Calculated properties

compound, case, theory, remark, initial-state Ga 1s binding-energy shift (relative to its element's mean in the defect-free film) [eV], initial-state Ga 1s binding-energy shift (relative to the same atom without the defect) [eV]
amorphous In-Ga-Zn oxide (In:Ga:Zn = 3:2:1), "Ga atom (bonded to 4 O; 2.70 Å from the defect) at interstitial H (charge -1; as a hydroxyl; nearest metals Ga at 2.3 Å, Ga at 2.6 Å, Zn at 2.6 Å, Ga at 2.7 Å and In at 2.9 Å)", r²SCAN, "not checked against measurements; a learned potential made the glass; it may ionize in a larger cell; metals trap two of the electrons, and in HSE06 such forms are almost never as stable as charge +1; without the cell's charged background, about 0.2 eV higher per unit of positive charge; with the core hole its sign may differ", 0.27, 0.05
amorphous indium gallium zinc oxide with an atomic ratio of In:Ga:Zn = 1:4:1, "Ga atom (bonded to 5 O; 3.87 Å from the defect) at an O vacancy holding two H (charge 0; as two H on metals; the missing O was bonded to 1 In, 1 Ga and 2 Zn; nearest metals Zn at 1.9 Å, Zn at 2.0 Å, In at 2.2 Å, Ga at 2.3 Å and Ga at 3.6 Å)", r²SCAN, not checked against measurements; a learned potential made the glass; includes a lasting rearrangement of the glass; with the core hole its sign may differ, 0.10, 0.24
glassy Ga2O3, "Ga atom (bonded to 4 O; 3.80 Å from the defect) at an O vacancy (charge 0; the missing O was bonded to 2 Ga; nearest metals Ga at 1.4 Å, Ga at 1.6 Å, Ga at 2.7 Å, Ga at 3.6 Å and Ga at 3.6 Å)", r²SCAN, not checked against measurements; a learned potential made the glass; with the core hole its sign may differ, -0.05, -0.03
amorphous In-Ga-O with In:Ga = 1:5, "Ga atom (bonded to 4 O; 3.87 Å from the defect) at an O vacancy holding one H (charge -1; as H on metal; the missing O was bonded to 3 Ga; nearest metals Ga at 1.7 Å, Ga at 1.8 Å, Ga at 2.2 Å, In at 3.2 Å and Ga at 3.4 Å)", r²SCAN, "not checked against measurements; a learned potential made the glass; metals trap two of the electrons, and in HSE06 such forms are almost never as stable as charge +1; without the cell's charged background, about 0.2 eV higher per unit of positive charge; with the core hole its sign may differ", -0.67, -0.35
amorphous indium gallium zinc oxide with an atomic ratio of In:Ga:Zn = 2:3:1, "Ga atom (with a share of the trapped electrons; neighbours O at 1.87, 1.90 and 1.94 Å; nearest metal Ga at 2.44 Å; 1.76 Å from the defect) at an O vacancy (charge 0; the missing O was bonded to 1 In and 2 Ga; nearest metals Ga at 1.7 Å, Ga at 1.8 Å, In at 2.6 Å, In at 3.2 Å and Zn at 3.5 Å)", r²SCAN, not checked against measurements; a learned potential made the glass; with the core hole its sign may differ, 0.02, 0.03
amorphous In-Ga-O with In:Ga = 1:1, "Ga atom (bonded to 4 O; 3.77 Å from the defect) at an O vacancy (charge 0; the missing O was bonded to 1 In and 2 Ga; nearest metals In at 1.3 Å, Ga at 1.6 Å, In at 3.5 Å, Ga at 3.5 Å and Ga at 3.5 Å)", r²SCAN, not checked against measurements; a learned potential made the glass; includes a lasting rearrangement of the glass; with the core hole its sign may differ, -0.16, -0.05
amorphous indium gallium zinc oxide with an atomic ratio of In:Ga:Zn = 2:1:2, "Ga atom (bonded to 5 O; 2.49 Å from the defect) at interstitial H (charge +1; as a hydroxyl; nearest metals Ga at 2.5 Å, Ga at 2.5 Å, Zn at 2.6 Å, In at 2.7 Å and In at 2.7 Å)", r²SCAN, "not checked against measurements; a learned potential made the glass; includes a lasting rearrangement of the glass; without the cell's charged background, about 0.2 eV higher per unit of positive charge; with the core hole its sign may differ", 0.13, 0.19
amorphous indium gallium zinc oxide with an atomic ratio of In:Ga:Zn = 1:2:1, "Ga atom (bonded to 4 O; 2.64 Å from the defect) at interstitial H (charge -1; as a hydroxyl; nearest metals Zn at 2.3 Å, Zn at 2.4 Å, Ga at 2.6 Å, Zn at 2.8 Å and Ga at 3.1 Å)", r²SCAN, "not checked against measurements; a learned potential made the glass; metals trap two of the electrons, and in HSE06 such forms are almost never as stable as charge +1; without the cell's charged background, about 0.2 eV higher per unit of positive charge; with the core hole its sign may differ", 0.11, -0.03
amorphous In-Ga-O with In:Ga = 1:2, "Ga atom (bonded to 4 O; 3.66 Å from the defect) at an O vacancy with one H 3.4 Å away (charge +1; as H on metal; the missing O was bonded to 1 In and 3 Ga; the metals nearest to the vacant site are Ga at 1.8 Å, Ga at 2.0 Å, Ga at 2.2 Å, In at 2.7 Å and Ga at 3.3 Å)", r²SCAN, "not checked against measurements; a learned potential made the glass; without the cell's charged background, about 0.2 eV higher per unit of positive charge; with the core hole its sign may differ", 0.16, 0.27
amorphous Ga-Zn-O with Ga:Zn = 2:1, "Ga atom (bonded to 4 O; 3.55 Å from the defect) at an O vacancy holding two H (charge +2; as one H on metal and a hydroxyl; the missing O was bonded to 2 Ga and 1 Zn; nearest metals Ga at 1.7 Å, Zn at 2.0 Å, Ga at 2.5 Å, Zn at 2.9 Å and Ga at 3.1 Å)", r²SCAN, "not checked against measurements; a learned potential made the glass; includes a lasting rearrangement of the glass; without the cell's charged background, about 0.2 eV higher per unit of positive charge; with the core hole its sign may differ", 0.22, 0.01
glassy InGaZnO4, "Ga atom (bonded to 4 O; 3.62 Å from the defect) at an O vacancy holding one H (charge -1; as H on metal; the missing O was bonded to 3 In and 1 Zn; nearest metals In at 1.7 Å, Zn at 1.7 Å, In at 2.1 Å, In at 2.5 Å and Ga at 3.6 Å)", r²SCAN, "not checked against measurements; a learned potential made the glass; it may ionize in a larger cell; metals trap two of the electrons, and in HSE06 such forms are almost never as stable as charge +1; without the cell's charged background, about 0.2 eV higher per unit of positive charge; with the core hole its sign may differ", -0.07, 0.03
amorphous indium gallium zinc oxide with an atomic ratio of In:Ga:Zn = 1:3:6, "Ga atom (bonded to 4 O; 2.55 Å from the defect) at interstitial H (charge -1; as H on metal; nearest metals Zn at 1.6 Å, Zn at 1.8 Å, Ga at 2.5 Å, Zn at 3.1 Å and In at 3.2 Å)", r²SCAN, "not checked against measurements; a learned potential made the glass; usually not the lowest form at this charge; without the cell's charged background, about 0.2 eV higher per unit of positive charge; with the core hole its sign may differ", 0.46, 0.11